formula & space group & method & remark & magnetic moment per atom [μB/atom] \\
\hline
TlBiO2 & I-4m2 & PBEsol & - & 0.00 \\
SmRu5 & P6/mmm & PBE & 4f moments left out & 0.00 \\
Ba2AgBSe4 & C222 & r2SCAN+rVV10 & - & 0.00 \\
cobalt iodide & P42/nmc & r2SCAN+rVV10 & - & 0.00 \\
KAgY2Se4 & Imma & r2SCAN & - & 0.00 \\
La2NiGeO6 & R-3 & r2SCAN+U & - & 0.00 \\
Hf3Ta2O11 & P21/c & HSE06 & - & 0.00 \\
magnesium germanium phosphide & P-4m2 & HSE06 & - & 0.00 \\
LiMg2OsH5 & Cmc21 & r2SCAN & - & 0.00 \\
Ni2(PO4)Cl & I41/amd & r2SCAN+U & - & 0.00 \\
FeSnSe2 & P-3m1 & PBE & - & 0.00 \\
InSn2Br5 & I4/mcm & r2SCAN+rVV10 & - & 0.00 \\
OsSeS & Pca21 & r2SCAN & - & 0.00 \\
Sr2SbTeI5 & C2/m & r2SCAN+rVV10 & - & 0.00 \\
Li7Si2NO10 & Cm & r2SCAN & - & 0.00 \\
BaCdPb & P63/mmc & r2SCAN & - & 0.00 \\